formula; space group; case; functional; result
Cr1 Fe1 Ni1 Pt1; No. 25; -0.75% isotropic strain within the (100) plane; MACE-MPA-0 (machine-learned potential); "E(ε) − E(0) 1.488 meV atom⁻¹; average in-plane stress (tensile positive) -2.492 GPa"
WSeTe; -; sheet, +3% biaxial strain in its plane; GGA-PBE; "E(ε) − E(0) 20.56 meV atom⁻¹; average in-plane stress σ2D (+ tensile, − compressive) 3.224 N/m"
ordered Ga₀.₅Al₀.₅As; No. 8; (001) in-plane biaxial strain of +2%, no out-of-plane cell relaxation; PET-OMat-S (machine-learned potential); "E(ε) − E(0) 8.663 meV atom⁻¹; average in-plane stress (tensile positive) 2.796 GPa"
ordered In₀.₅Ga₀.₅P₀.₂₅As₀.₅Sb₀.₂₅; No. 25; uniaxial strain ε = -0.8% along [001]; PBEsol+D3(BJ); "E(ε) − E(0) 0.318 meV atom⁻¹; uniaxial stress σ (positive in tension) -0.420 GPa"
tetragonal BaTiO3; P4mm; +1% uniaxial strain along [100]; r2SCAN meta-GGA; "E(ε) − E(0) 0.865 meV atom⁻¹; uniaxial stress σ (positive in tension) 2.206 GPa"
ordered LiTa₀.₅Nb₀.₅O₃; No. 148; +1% isotropic strain within the (101̄0) plane; GGA-PBE; "E(ε) − E(0) 1.874 meV atom⁻¹; average in-plane stress (tensile positive) 3.087 GPa"
ordered Hg₀.₅Zn₀.₅S; No. 156; +0.5% isotropic strain within the (101̄0) plane; PET-OMAD-S+D3(BJ) (machine-learned potential); "E(ε) − E(0) 0.326 meV atom⁻¹; average in-plane stress (tensile positive) 0.499 GPa"
Cu1 O1 S1 Y1; No. 25; +2.4% isotropic strain within the (001) plane; GGA-PBEsol; E(ε) − E(0) 11.03 meV atom⁻¹
Ag1 Li1 S1; No. 63; +2% isotropic strain within the (010) plane; PBE+D3(BJ); "E(ε) − E(0) 1.754 meV atom⁻¹; average in-plane stress (tensile positive) 0.822 GPa"
ordered In₀.₅Al₀.₅P; No. 160; uniaxial strain ε = +2.4% along [112̄0]; SevenNet-l3i5 (machine-learned potential); "E(ε) − E(0) 3.946 meV atom⁻¹; uniaxial stress σ (positive in tension) 2.261 GPa"
Fe3 In1 O6; No. 146; +3% isotropic strain within the (0001) plane; PET-OMat-S (machine-learned potential); "E(ε) − E(0) 20.16 meV atom⁻¹; average in-plane stress (tensile positive) 9.392 GPa"
N4 O4 Ta3 V1; No. 8; ε = +3% along [010], all other strain components zero; RPBE; "E(ε) − E(0) 11.65 meV atom⁻¹; uniaxial stress σ (positive in tension) 9.033 GPa"